We ran mBJ on AlNbO4 in P-4m2, no. 115 (at p = 4 GPa) (remark: doubtful) and found that its me* is 0.93 m₀.

We ran optB88-vdW on ScInO3 in R32, no. 155 and found that its me* is 0.36 m₀.

When ordered Li3Ta0.5Nb0.5O8 in C2, no. 5 is calculated with PBE, the me* is 0.94 m₀.

We ran PBE on ordered Hf0.25Zr0.5Ti0.25O2 in Cm, no. 8 (at p = 4 GPa) and found that its me* is 0.96 m₀.

When γ-Ge3N4 in Fd-3m, no. 227 is calculated with GLLB-SC, the me* is 0.18 m₀.

When ordered Sn1.5Ge1.5P4 in R3, no. 146 is calculated with r2SCAN (remark: doubtful: the gap is so narrow that the bands may be inverted), the me* is 0.29 m₀.

When ilmenite-type MgSnO3 is calculated with WC, the me* is 0.30 m₀.

We ran PBE on MgHfSi2O7 in C2 (+1.5% uniaxial strain along [010]) and found that its me* is 0.64 m₀.